HSE06 gives magnesium substituting for boron paired with carbon substituting for boron (MgB–CB) in h-BN in P6$_3$/mmc (at the measured lattice, charge +1, spin 1/2, about C1 symmetry, nucleus: N with 3 B at 1.44 to 1.45 Å, 2.41 Å from the atom with the most spin) a smallest-magnitude principal value of the ¹⁴N hyperfine tensor of 4.54 MHz, a ¹⁴N principal hyperfine coupling constant (middle by magnitude) of 4.72 MHz, an A(¹⁴N) principal value (largest in magnitude) of 11.3 MHz and a core-polarization contribution to the ¹⁴N isotropic hyperfine coupling constant of -2.03 MHz.